Simulation summary

Q: What does v2-sregTM give for tungsten incorporated on the magnesium sublattice (site 1 of 2) in orthorhombic magnesium orthovanadate (Cmce) (1 out of 6)?
A: The net spin moment of the cell is 4.003 μB.

Q: What does r2SCAN give for the (10$\bar{1}$1) surface plane of AlB2-type magnesium diboride (10.6 Å thin film)?
A: The calculated band gap is 0.00 eV.
When bulk MgB2 (P6/mmm) is measured, the band gap is 0 eV (a metal, no gap).